Calculated properties

formula	system	theory	remark	result
process H3PO4 + GeH2(SiH3)2 → P(O)(OH)2(OGeH2SiH3) + SiH4 in the aqueous phase	undissociated molecules at 1 mol/L in pure water, no explicit solvent	ωB97M-V/C-PCM//B3LYP-D4	checked against only a few measurements	G(products) − G(reactants) at 25 °C -14.7 kJ/mol
process H2O2 + SiH2(SiH3)2 → SiH(OOH)(SiH3)2 + H2 in the aqueous phase	undissociated molecules at 1 mol/L in pure water, no explicit solvent	ωB97M-V/SMD//B3LYP-D4	checked against only a few measurements	G(products) − G(reactants) at 25 °C -27.0 kJ/mol; ΔE_rxn (electronic) -25.4 kJ/mol
process NH2OH + Ge(OH)3(OSiH3) → Ge(OH)3(ONH2) + SiH3(OH) in the aqueous phase	undissociated molecules at 1 mol/L in pure water, no explicit solvent	r2SCAN-D4/SMD//B3LYP-D4	checked against only a few measurements	G(products) − G(reactants) at 25 °C 12.2 kJ/mol
process SiH(NH2)2(SiH3) + H2O → SiH(OH)(NH2)2 + SiH4 in the aqueous phase	undissociated molecules at 1 mol/L in pure water, no explicit solvent	PBE0-D3(BJ)/SMD//B3LYP-D4	checked against only a few measurements	G(products) − G(reactants) at 25 °C -104.9 kJ/mol
process HF + Ge(OH)(GeH3)2(SiH3) → GeF(OH)(GeH3)2 + SiH4 in the aqueous phase	undissociated molecules at 1 mol/L in pure water, no explicit solvent	PBE0-D3(BJ)/SMD//B3LYP-D4	checked against only a few measurements; the continuum hydrates HF too weakly	G(products) − G(reactants) at 25 °C -43.5 kJ/mol
process SiF(OSiH3)3 + H2O2 → HF + Si(OOH)(OSiH3)3 in the aqueous phase	undissociated molecules at 1 mol/L in pure water, no explicit solvent	PBE0-D3(BJ)/SMD//B3LYP-D4	checked against only a few measurements; the continuum hydrates HF too weakly	G(products) − G(reactants) at 25 °C 57.9 kJ/mol
aqueous-phase reaction between Si(NH2)3(NHBH2) and H3PO4 giving Si(NH2)3(OP(O)(OH)2) and BH2(NH2)	undissociated molecules at 1 mol/L in pure water, no explicit solvent	ωB97M-V/C-PCM//B3LYP-D4	checked against only a few measurements	G(products) − G(reactants) at 25 °C -82.4 kJ/mol
process H2O + Si(SiH3)3(OSiH3) → Si(OH)(SiH3)2(OSiH3) + SiH4 in the aqueous phase	undissociated molecules at 1 mol/L in pure water, no explicit solvent	DLPNO-CCSD(T)/CBS//B3LYP-D4 plus ωB97M-V/SMD solvation	checked against only a few measurements	G(products) − G(reactants) at 25 °C -93.0 kJ/mol
process CH3C(O)OOH + GeH(GeH3)3 → CH3COOH + Ge(OH)(GeH3)3 in the aqueous phase	undissociated molecules at 1 mol/L in pure water, no explicit solvent	ωB97M-V/C-PCM//B3LYP-D4	checked against only a few measurements	G(products) − G(reactants) at 25 °C -341.2 kJ/mol
reaction of Si(OH)3(OSi(OH)3) with CH3COOH in water to give Si(OH)3(OC(O)(CH3)) and Si(OH)4	undissociated molecules at 1 mol/L in pure water, no explicit solvent	ωB97M-V/SMD//B3LYP-D4	checked against only a few measurements	G(products) − G(reactants) at 25 °C 23.3 kJ/mol; ΔE_rxn (electronic) 28.5 kJ/mol
process CH3C(O)OOH + Ge(OH)(GeH3)2(SiH3) → CH3COOH + Ge(OH)(GeH3)(SiH3)(OGeH3) in the aqueous phase	undissociated molecules at 1 mol/L in pure water, no explicit solvent	ωB97M-V/C-PCM//B3LYP-D4	checked against only a few measurements	G(products) − G(reactants) at 25 °C -358.7 kJ/mol
process H2O + SiF2(OH)(OSiH3) → SiH3(OH) + SiF2(OH)2 in the aqueous phase	undissociated molecules at 1 mol/L in pure water, no explicit solvent	ωB97M-V/C-PCM//B3LYP-D4	checked against only a few measurements	G(products) − G(reactants) at 25 °C 1.9 kJ/mol
process H2O2 + SiH2(SiH3)2 → H2O + SiH(OH)(SiH3)2 in the aqueous phase	undissociated molecules at 1 mol/L in pure water, no explicit solvent	r2SCAN-D4/SMD//B3LYP-D4	checked against only a few measurements	G(products) − G(reactants) at 25 °C -395.1 kJ/mol
process H2O + Ge(OH)2(OGeH3)2 → GeH3(OH) + Ge(OH)3(OGeH3) in the aqueous phase	undissociated molecules at 1 mol/L in pure water, no explicit solvent	PBE0-D3(BJ)/SMD//B3LYP-D4	checked against only a few measurements	G(products) − G(reactants) at 25 °C -5.3 kJ/mol
process NH2OH + GeH2(SiH3)2 → GeH2(ONH2)(SiH3) + SiH4 in the aqueous phase	undissociated molecules at 1 mol/L in pure water, no explicit solvent	r2SCAN-D4/SMD//B3LYP-D4	checked against only a few measurements	G(products) − G(reactants) at 25 °C 7.8 kJ/mol
reaction between H2O2 and Sc(OH)2(NHSc(OH)2(H2O))(H2O) in water yielding Sc(OH)2(OOH)(H2O) and Sc(OH)2(NH2)(H2O)	undissociated molecules at 1 mol/L in pure water, no explicit solvent	ωB97M-V/SMD//B3LYP-D4	checked against only a few measurements	G(products) − G(reactants) at 25 °C -61.2 kJ/mol; ΔE_rxn (electronic) -57.2 kJ/mol